First-principles data

Compound, Symmetry, Theory, Remark, Energy of mixing from WMo3 and WTa3 in the Fm-3m structure [meV/atom]
orthorhombic W3Ta8Mo, Immm, AM05, doubtful: it includes the strain energy of another functional's geometry, -41.21